DFT results

Q: What does PBEsol ΔSCF on r²SCAN+rVV10 geometries give for a surface Ta atom (bonded to H and 5 N; 0.6 Å below the adsorbate-free surface's top heavy atom; one of 3 alike) beside intact adsorbed Si2H6 on bare cubic TaN(100), distorted (coverage 0.65 per nm²) (remark: its lab check passed, but had no case like this; the thin slab distorts; the surface is metastable, as it has a lower form; the slab is probably too thin, so it may be 0.4 eV off; its calibration, in a metal, may not carry over; at best metastable, as a reacted form is lower)?
A: The binding energy of the Ta 4f7/2 photoemission line (zero at the Fermi level, calibrated using one measured line) is 23.60 eV.

Q: What does r²SCAN ΔSCF on r²SCAN+rVV10 geometries give for a surface Ta atom (bonded to 10 Ta, and to N of the adsorbate; 0.3 Å above the adsorbate-free surface's top heavy atom; one of 2 alike) beside reacted SiH(NMe2)3 (split into C6H18N3Si (on Ta) and H (on Ta)) on Ta(110) (clean surface) (coverage = 0.81/nm2) (remark: its lab check passed, but had no case like this; other products may be lower)?
A: The binding energy of the Ta 4f7/2 photoemission line (zero at the Fermi level, calibrated using one measured line) is 22.24 eV, the Ta 4f7/2 chemical shift referenced to the substrate's own Ta 4f7/2 line is 0.68 eV, the ΔBE_initial(Ta 4f7/2) vs. substrate peak is 0.75 eV and the final-state contribution to the Ta 4f7/2 core-level shift relative to the substrate peak is -0.07 eV.